DFT results

NiPt7 in Fmmm, no. 69, short dopant–dopant distance
functional: r2SCAN
minimum distance between the two nickel atoms: 2.747 Å